Calculated properties

PBE+D3(BJ) run on Mo3ReS8 (molybdenum rhenium sulfide) (Pmm2) finished: volume = 17.2 Å³ per atom